Calculations on a substitutional F dopant (F_Si) in Si-I (defect charge +1, F in a relaxed off-site position, scattering by free carriers excluded, 1e20 defects per cm³) with PBEsol (partly with r²SCAN force constants) + T-matrix and Boltzmann transport (remark: the same calculation in r2SCAN missed its lab check on dopants that give free carriers; from a small supercell, whose images affect the defect strongly; rough, as an atom is too loosely held to be harmonic) yield a loss of lattice thermal conductivity (LTC) at 300 K of 72 % and a 300 K thermal resistivity rise due to defects of 20 m K/kW.
Calculations on a C-on-As substitution (C_As) in cubic AsB ([defect] = 1×10²⁰ cm⁻³, q = -1, ignoring scattering from mobile carriers) with r²SCAN + T-matrix and Boltzmann transport (remark: this method missed its lab check on dopants that give free carriers) yield a loss of lattice thermal conductivity (LTC) at 300 K of 85 % and a 300 K thermal resistivity rise due to defects of 3.9 m K/kW.
Calculations on a N-on-O substitution (N_O) in rutile GeO2 (space group P4_2/mnm) (charge q = 0, spin moment 1 μ_B, n_def = 1×10²⁰ cm⁻³, orientationally averaged) with HSE06 (partly with r²SCAN force constants) + T-matrix and Boltzmann transport (remark: the same calculation in r2SCAN missed its lab check; leaves out scattering by the defect's spin or reorientation) yield a loss of lattice thermal conductivity (LTC) at 300 K of 2.3 % and a 300 K thermal resistivity rise due to defects of 0.46 m K/kW.
Calculations on a Sr-on-Ga substitution (Sr_Ga) in wurtzite GaN (charge state -1, free-carrier scattering neglected, defect concentration 1 × 10²⁰ cm⁻³, directionally averaged) with HSE06 (partly with r²SCAN force constants) + T-matrix and Boltzmann transport (remark: the same calculation in r2SCAN missed its lab check on dopants that give free carriers; the defect's scattering is probably a little low; from a small supercell, whose images affect the defect strongly) yield a loss of lattice thermal conductivity (LTC) at 300 K of 58 % and a 300 K thermal resistivity rise due to defects of 5.7 m K/kW.